Simulation summary

Crystal; Symmetry; System; Method; Remark; Result
Ti6ZnSn; P4/mmm; -1% uniaxial strain along [001]; DFT (r2SCAN); -; mean transverse strain 0.389 %
La2Y2PtCu3; No. 8; -; MACE-MPA-0 (machine-learned potential); -; formation energy -0.5 eV/atom
PbGe2Br6; No. 12; -; Hartree-Fock; -; median energy of the optical transitions 11.87 eV
Ti4N5; No. 12; -; MACE-MPA-0 (machine-learned potential); -; volume 10 Å³/atom
VTaNbN3; No. 156; under 6 GPa pressure; DFT (r2SCAN); -; change in volume -1.769 %
ordered HfGa0.5Al1.5; No. 166; -; BEEF-vdW; without LO-TO splitting; highest zone-center phonon 471 cm-1
ordered Sb2S0.5Se2.5; No. 12; -; DFT (PBEsol); -; formation energy -0.2 eV/atom
SnSi6C2Ge5; No. 160; -; DFT (PBEsol); -; density of states within about 0.4 eV of the Fermi level 0.091 states/eV per atom
CrCo7; No. 123; -; MEAM (force field); -; "shear modulus (Hill average) 77.89 GPa; Young's modulus (Hill average) 206.6 GPa; elastic constant C11 318.7 GPa; elastic constant C12 128.5 GPa; elastic constant C13 153.4 GPa; elastic constant C33 275.9 GPa"
Y2ScInN4; No. 47; -; DFT (PBEsol); -; electron effective mass 0.21 m_e
Tl3NbO4; No. 121; -; SevenNet-l3i5 (machine-learned potential); -; volume 24 Å³/atom
Co4CuNiAl2; No. 65; -; DFT (r2SCAN); -; "density of states within about 0.2 eV of the Fermi level 0.444 states/eV per atom; spin polarisation near the Fermi level -32.35 %; largest spin moment on one atom 1.482 μB"
Al2NbVO8; No. 51; +2.4% biaxial strain parallel to (001); hybrid DFT (HSE06); -; "lattice constant a 5.944 Å; lattice constant b 5.930 Å; lattice constant c 7.855 Å; density 3.908 g/cm³; mean distance to the nearest neighbour 1.749 Å; shortest distance from O to its first shell of neighbours 1.707 Å"
ordered Sr0.5Ca0.5P2; No. 5; -; DFT (PBEsol); -; density of states within about 0.2 eV of the Fermi level 0.242 states/eV per atom
BeCd6Te7; No. 146; -; PET-OMAD-S (machine-learned potential); -; lowest optical phonon at the zone centre (negative if imaginary) 37.49 cm⁻¹
Co7Ag; Fmm2; +1% biaxial strain in the (001) plane; PBEsol+DMFT; -; "largest lasting moment of a d shell in the paramagnet 0.935 μB; largest instantaneous moment of a d shell 1.653 μB; mass enhancement of the quasiparticles 2.522"